Computed values

PET-MAD scaled to r2SCAN+U, in a cluster expansion on structures that the potential relaxed and DFT didn't gives AgCuRh$_{2}$O$_{4}$ (R$\bar{3}$m) (pair: Ag Cu) (remark: for two elements that lie mostly apart) an order–disorder temperature T$_{OD}$ from a cluster expansion fitted to ML-potential energies and scaled to DFT of 990 K and a complete disordering temperature (MLIP-based cluster expansion, scaled to DFT) of 1070 K.